DFT results

Rh3SbY2 (space group P63/mmc, #194) by r2SCAN -> reflectivity for light of wavelength 450 nm 54 %, reflectivity for light of wavelength 550 nm 60 %, reflectivity for light of wavelength 633 nm 57 %, reflectivity for light of wavelength 650 nm 57 %
Sc4AuSnN2 (space group P-6m2) by r2SCAN -> reflectivity for light of wavelength 450 nm 38 %, reflectivity for light of wavelength 550 nm 43 %, reflectivity for light of wavelength 633 nm 55 %, reflectivity for light of wavelength 650 nm 57 %
HfPV (space group Pnma, #62) by r2SCAN -> reflectivity for light of wavelength 450 nm 49 %, reflectivity for light of wavelength 550 nm 52 %, reflectivity for light of wavelength 633 nm 52 %, reflectivity for light of wavelength 650 nm 52 %
GeHfPd (space group P-62m, #189) by r2SCAN -> reflectivity for light of wavelength 450 nm 47 %, reflectivity for light of wavelength 550 nm 47 %, reflectivity for light of wavelength 633 nm 45 %, reflectivity for light of wavelength 650 nm 45 %
TiTaNb14 (space group Cmmm) by r2SCAN -> reflectivity for light of wavelength 450 nm 55 %, reflectivity for light of wavelength 550 nm 52 %, reflectivity for light of wavelength 633 nm 55 %, reflectivity for light of wavelength 650 nm 56 %
Ag2La3Rh2Si4 (space group Immm, #71) by r2SCAN -> reflectivity for light of wavelength 450 nm 42 %, reflectivity for light of wavelength 550 nm 43 %, reflectivity for light of wavelength 633 nm 44 %, reflectivity for light of wavelength 650 nm 44 %
Cu2Ti2Zn (space group I4/mmm, #139) by r2SCAN -> reflectivity for light of wavelength 450 nm 58 %, reflectivity for light of wavelength 550 nm 62 %, reflectivity for light of wavelength 633 nm 64 %, reflectivity for light of wavelength 650 nm 64 %
Al2MgPt2Y (space group P-3m1, #164) by r2SCAN -> reflectivity for light of wavelength 450 nm 40 %, reflectivity for light of wavelength 550 nm 56 %, reflectivity for light of wavelength 633 nm 60 %, reflectivity for light of wavelength 650 nm 61 %
La3Mg2Zn7 (space group R-3m, #166) by r2SCAN -> reflectivity for light of wavelength 450 nm 59 %, reflectivity for light of wavelength 550 nm 61 %, reflectivity for light of wavelength 633 nm 61 %, reflectivity for light of wavelength 650 nm 62 %
Cu8Zn (space group I4/mmm, #139) by r2SCAN -> reflectivity for light of wavelength 450 nm 58 %, reflectivity for light of wavelength 550 nm 67 %, reflectivity for light of wavelength 633 nm 82 %, reflectivity for light of wavelength 650 nm 85 %
Hf2Ni2Rh4C (space group I4/mmm) by r2SCAN -> reflectivity for light of wavelength 450 nm 53 %, reflectivity for light of wavelength 550 nm 55 %, reflectivity for light of wavelength 633 nm 56 %, reflectivity for light of wavelength 650 nm 56 %
C20H20AsF6O4S8 (space group P-1, #2) by r2SCAN+rVV10 -> reflectivity for light of wavelength 450 nm 16 %, reflectivity for light of wavelength 550 nm 11 %, reflectivity for light of wavelength 633 nm 8 %, reflectivity for light of wavelength 650 nm 7 %
Ir2SrZn (space group R-3m, #166) by r2SCAN -> reflectivity for light of wavelength 450 nm 41 %, reflectivity for light of wavelength 550 nm 40 %, reflectivity for light of wavelength 633 nm 47 %, reflectivity for light of wavelength 650 nm 47 %
MgMoNi6 (space group P4/mmm, #123) by r2SCAN -> reflectivity for light of wavelength 450 nm 68 %, reflectivity for light of wavelength 550 nm 68 %, reflectivity for light of wavelength 633 nm 68 %, reflectivity for light of wavelength 650 nm 68 %
Pd4Sn2Sr (space group I4/mcm, #140) by r2SCAN -> reflectivity for light of wavelength 450 nm 34 %, reflectivity for light of wavelength 550 nm 49 %, reflectivity for light of wavelength 633 nm 57 %, reflectivity for light of wavelength 650 nm 58 %
Pd5Pt5Ti2 (space group C2/m, #12) by r2SCAN -> reflectivity for light of wavelength 450 nm 68 %, reflectivity for light of wavelength 550 nm 66 %, reflectivity for light of wavelength 633 nm 65 %, reflectivity for light of wavelength 650 nm 65 %
Rh4TaTi3 (space group Pmma, #51) by r2SCAN -> reflectivity for light of wavelength 450 nm 49 %, reflectivity for light of wavelength 550 nm 51 %, reflectivity for light of wavelength 633 nm 56 %, reflectivity for light of wavelength 650 nm 56 %
Ti5TaFe4 (space group P4/mmm) by r2SCAN -> reflectivity for light of wavelength 450 nm 57 %, reflectivity for light of wavelength 550 nm 58 %, reflectivity for light of wavelength 633 nm 58 %, reflectivity for light of wavelength 650 nm 58 %
Mg4Zn5Zr (space group P4/mmm, #123) by r2SCAN -> reflectivity for light of wavelength 450 nm 70 %, reflectivity for light of wavelength 550 nm 72 %, reflectivity for light of wavelength 633 nm 74 %, reflectivity for light of wavelength 650 nm 75 %
CaMg3Ni (space group Cmmm, #65) by r2SCAN -> reflectivity for light of wavelength 450 nm 67 %, reflectivity for light of wavelength 550 nm 68 %, reflectivity for light of wavelength 633 nm 69 %, reflectivity for light of wavelength 650 nm 68 %
Ca2Cu3Ga (space group P63/mmc, #194) by r2SCAN -> reflectivity for light of wavelength 450 nm 54 %, reflectivity for light of wavelength 550 nm 64 %, reflectivity for light of wavelength 633 nm 55 %, reflectivity for light of wavelength 650 nm 54 %
C2Nb3 (space group R-3c, #167) by r2SCAN -> reflectivity for light of wavelength 450 nm 49 %, reflectivity for light of wavelength 550 nm 55 %, reflectivity for light of wavelength 633 nm 58 %, reflectivity for light of wavelength 650 nm 57 %
Ag5Ca2Zn (space group Cmcm, #63) by r2SCAN -> reflectivity for light of wavelength 450 nm 78 %, reflectivity for light of wavelength 550 nm 81 %, reflectivity for light of wavelength 633 nm 80 %, reflectivity for light of wavelength 650 nm 80 %
Ni3Sn2Zn2 (space group R3m, #160) by r2SCAN -> reflectivity for light of wavelength 450 nm 40 %, reflectivity for light of wavelength 550 nm 45 %, reflectivity for light of wavelength 633 nm 47 %, reflectivity for light of wavelength 650 nm 49 %
CaGaP (space group Pnma, #62) by r2SCAN -> reflectivity for light of wavelength 450 nm 42 %, reflectivity for light of wavelength 550 nm 43 %, reflectivity for light of wavelength 633 nm 37 %, reflectivity for light of wavelength 650 nm 37 %
AgBaPdSr (space group F-43m, #216) by r2SCAN -> reflectivity for light of wavelength 450 nm 50 %, reflectivity for light of wavelength 550 nm 47 %, reflectivity for light of wavelength 633 nm 46 %, reflectivity for light of wavelength 650 nm 47 %
Y3Pd2Sn4 (space group C2/m) by r2SCAN -> reflectivity for light of wavelength 450 nm 47 %, reflectivity for light of wavelength 550 nm 46 %, reflectivity for light of wavelength 633 nm 46 %, reflectivity for light of wavelength 650 nm 47 %
Au4In3Y (space group R-3m, #166) by r2SCAN -> reflectivity for light of wavelength 450 nm 68 %, reflectivity for light of wavelength 550 nm 67 %, reflectivity for light of wavelength 633 nm 67 %, reflectivity for light of wavelength 650 nm 67 %
CuLa2Ni3Sn4 (space group P-4m2, #115) by r2SCAN -> reflectivity for light of wavelength 450 nm 41 %, reflectivity for light of wavelength 550 nm 44 %, reflectivity for light of wavelength 633 nm 44 %, reflectivity for light of wavelength 650 nm 43 %
SrCaPt (space group Pnma) by r2SCAN -> reflectivity for light of wavelength 450 nm 30 %, reflectivity for light of wavelength 550 nm 59 %, reflectivity for light of wavelength 633 nm 65 %, reflectivity for light of wavelength 650 nm 65 %
CaGa3Mg9 (space group C2/m, #12) by r2SCAN -> reflectivity for light of wavelength 450 nm 78 %, reflectivity for light of wavelength 550 nm 78 %, reflectivity for light of wavelength 633 nm 78 %, reflectivity for light of wavelength 650 nm 79 %
AlBaSi (space group P-6m2, #187) by r2SCAN -> reflectivity for light of wavelength 450 nm 34 %, reflectivity for light of wavelength 550 nm 36 %, reflectivity for light of wavelength 633 nm 37 %, reflectivity for light of wavelength 650 nm 36 %